Calculated properties

Calculations on Ag1 Au2 In1 Pd1 (space group P3m1) (lattice fixed to that of CoAu<sub>2</sub>AgIn) with TM yield a DOS within ~0.2 eV of E<sub>F</sub> of 0.337 states/eV per atom.
With PBEsol+SOC, we obtain for Ag3 Zn1 (space group I4/mmm) a DOS within ~0.2 eV of E<sub>F</sub> of 0.277 states/eV per atom.
With DFT (PBEsol), we obtain for C1 Mo1 W1 (space group P-3m1) a DOS within ~0.2 eV of E<sub>F</sub> of 0.478 states/eV per atom, a polycrystalline shear modulus in the Voigt-Reuss-Hill approximation of 159.6 GPa, a polycrystalline Young's modulus (Hill) of 408.4 GPa, a C11 of 528.5 GPa, a C12 of 151.5 GPa and a C13 of 225.4 GPa.
Calculations on Ga3 Mg1 Pt1 (space group I4mm) with LDA (VWN) yield a DOS within ~0.2 eV of E<sub>F</sub> of 0.340 states/eV per atom.
Calculations on molybdenum tetraboride (MoB<sub>4</sub>) (space group P6<sub>3</sub>/mmc) with SCAN yield a DOS within ~0.2 eV of E<sub>F</sub> of 0.127 states/eV per atom.
With HSE06 hybrid DFT, we obtain for SrPd2SnP (space group I4mm) a DOS within ~0.2 eV of E<sub>F</sub> of 0.313 states/eV per atom, a polycrystalline shear modulus in the Voigt-Reuss-Hill approximation of 34.71 GPa, a polycrystalline Young's modulus (Hill) of 92.09 GPa, a C11 of 153.3 GPa, a C12 of 36.94 GPa and a C13 of 71.05 GPa.
With r2SCAN meta-GGA, we obtain for Ni2 Pt1 Si4 (space group R-3m) a DOS within ~0.2 eV of E<sub>F</sub> of 0.256 states/eV per atom.
Calculations on Ag1 C1 Nb2 (space group P6<sub>3</sub>/mmc) with HSE06 hybrid DFT yield a DOS within ~0.2 eV of E<sub>F</sub> of 0.394 states/eV per atom, a polycrystalline shear modulus in the Voigt-Reuss-Hill approximation of 59.38 GPa, a polycrystalline Young's modulus (Hill) of 158.3 GPa, a C11 of 303.8 GPa, a C12 of 106.4 GPa and a C13 of 93.19 GPa.
With DFT (PBEsol), we obtain for Cd1 In1 Sb1 (space group P6<sub>3</sub>mc) (remark: doubtful) a DOS within ~0.2 eV of E<sub>F</sub> of 0.509 states/eV per atom.
Calculations on Hf1 Mg2 Pt4 Sc1 Sr2 (space group C222) with DFT (PBEsol) yield a DOS within ~0.2 eV of E<sub>F</sub> of 0.469 states/eV per atom.
Calculations on CsCl-type CoSi (space group Pm-3m) (+2.25% shear strain between [001] and [110]) with r2SCAN meta-GGA yield a DOS within ~0.2 eV of E<sub>F</sub> of 0.482 states/eV per atom, an average electron speed at the Fermi level of 2.672 10⁵ m/s, a DOS spin polarization near E<sub>F</sub> of -64.13 %, a maximum spin magnetic moment on a single atom of 0.969 μ_B, an E<sub>strained</sub> − E<sub>unstrained</sub> of 1.585 meV per atom and a shear stress τ of 2.207 GPa.
Calculations on TiVS4 (space group P2/m) with vdW-DF-C09 yield a DOS within ~0.2 eV of E<sub>F</sub> of 0.586 states/eV per atom, a DOS spin polarization near E<sub>F</sub> of 14.09 % and a maximum spin magnetic moment on a single atom of 0.253 μ_B.
With DFT (PBEsol), we obtain for Au1 Sb1 Sr1 (space group P-6m2) (+0.8% [11-20] uniaxial strain) a DOS within ~0.2 eV of E<sub>F</sub> of 0.196 states/eV per atom, an E<sub>strained</sub> − E<sub>unstrained</sub> of 0.489 meV per atom and a σ<sub>uniaxial</sub> (tensile > 0) of 0.805 GPa.
Calculations on BaLaZn3In (space group P3m1) with PBEsol+SOC yield a DOS within ~0.2 eV of E<sub>F</sub> of 0.792 states/eV per atom.
Calculations on Fe1 Hg1 Pt2 (space group P4/mmm) (lattice fixed to that of FePt<sub>2</sub>Zn) with LDA (VWN) yield a DOS within ~0.2 eV of E<sub>F</sub> of 0.562 states/eV per atom, an average electron speed at the Fermi level of 5.008 10⁵ m/s, a DOS spin polarization near E<sub>F</sub> of -45.36 % and a maximum spin magnetic moment on a single atom of 2.773 μ_B.
With WC, we obtain for Mo1 N1 V1 (space group Imma) a DOS within ~0.2 eV of E<sub>F</sub> of 0.507 states/eV per atom.
With HSE06 hybrid DFT, we obtain for Ba1 Pd1 Si2 (space group R-3m) a DOS within ~0.2 eV of E<sub>F</sub> of 0.303 states/eV per atom and an average electron speed at the Fermi level of 6.375 10⁵ m/s.
Calculations on Pd3HgO6 (space group Cmmm) (on the lattice of Pd3ZnO6) with DFT-LDA yield a DOS within ~0.2 eV of E<sub>F</sub> of 0.216 states/eV per atom.
Calculations on Cu1 Lu1 Y2 (space group P4/mmm) (lattice fixed to that of LaY<sub>2</sub>Cu) with SCAN yield a DOS within ~0.2 eV of E<sub>F</sub> of 1.511 states/eV per atom and an average electron speed at the Fermi level of 2.324 10⁵ m/s.
With r2SCAN meta-GGA, we obtain for ZrMoC (space group P31m) (on the lattice of TiMoC) a DOS within ~0.2 eV of E<sub>F</sub> of 0.522 states/eV per atom.
With SCAN, we obtain for Ga2AlN2P (space group P3m1) a DOS within ~0.2 eV of E<sub>F</sub> of 0.059 states/eV per atom.
With DFT (PBEsol), we obtain for NiCuAl (space group Cmcm) a DOS within ~0.2 eV of E<sub>F</sub> of 0.289 states/eV per atom, a polycrystalline shear modulus in the Voigt-Reuss-Hill approximation of 62.05 GPa, a polycrystalline Young's modulus (Hill) of 165.9 GPa, a Poisson's ratio (Voigt–Reuss–Hill average) of 0.337, an aggregate compressional wave velocity V<sub>P</sub> of 5.957 km s⁻¹ and a transverse acoustic velocity v<sub>T</sub> in polycrystalline form of 2.955 km s⁻¹.
Calculations on FeRh2In (space group Fm-3m) with BLYP yield a DOS within ~0.2 eV of E<sub>F</sub> of 1.036 states/eV per atom, an average electron speed at the Fermi level of 1.827 10⁵ m/s, a DOS spin polarization near E<sub>F</sub> of -82.16 % and a maximum spin magnetic moment on a single atom of 3.155 μ_B.
Calculations on Ge2 La2 Sc1 (space group Immm) with mBEEF yield a DOS within ~0.2 eV of E<sub>F</sub> of 0.876 states/eV per atom.
Calculations on In1 Mg2 Y3 (space group P4/mmm) with r2SCAN meta-GGA yield a DOS within ~0.2 eV of E<sub>F</sub> of 0.908 states/eV per atom, a Drude ħω_p (rms average over x, y and z) of 3.402 eV, an ab-plane unscreened plasma frequency of 3.617 eV, an intraband plasma energy for polarisation parallel to the c axis of 2.926 eV, a directionally averaged resistivity–mean free path product of 16.56 10⁻¹⁶ Ω m² and a basal-plane resistivity scaling figure of merit (ρ<sub>0λ</sub>) of 14.45 10⁻¹⁶ Ω m².
Calculations on Ge1 S1 Sc2 (space group R-3m) with DFT-LDA yield a DOS within ~0.2 eV of E<sub>F</sub> of 0.345 states/eV per atom and an average electron speed at the Fermi level of 4.108 10⁵ m/s.
With HSE06 hybrid DFT, we obtain for ordered CaIn<sub>0.5</sub>Ga<sub>0.5</sub>As (space group P4mm) (under 3 GPa pressure) a DOS within ~0.2 eV of E<sub>F</sub> of 0.234 states/eV per atom.
With DFT (PBEsol), we obtain for Ti2VSi2 (space group P4/mbm) (-1% uniaxial strain along [110]) a DOS within ~0.2 eV of E<sub>F</sub> of 0.535 states/eV per atom, an E<sub>strained</sub> − E<sub>unstrained</sub> of 1.225 meV per atom and a σ<sub>uniaxial</sub> (tensile > 0) of -2.846 GPa.
With DFT (PBEsol), we obtain for Ba1 F6 W1 (space group Fm-3m) (remark: doubtful: the average over energy may be far from the value at the Fermi level itself, and can even change the other way) a DOS within ~0.2 eV of E<sub>F</sub> of 1.919 states/eV per atom.
With r2SCAN+rVV10+SOC, we obtain for ordered Ge<sub>0.5</sub>Si<sub>0.5</sub> (space group Iba2) a DOS within ~0.2 eV of E<sub>F</sub> of 0.082 states/eV per atom.
Calculations on V4MoAl (space group P4/mmm) (at 2 GPa) with LAK yield a DOS within ~0.2 eV of E<sub>F</sub> of 0.765 states/eV per atom.
With LDA+SOC, we obtain for Cu2 La1 P2 (space group P-3m1) a DOS within ~0.2 eV of E<sub>F</sub> of 0.589 states/eV per atom.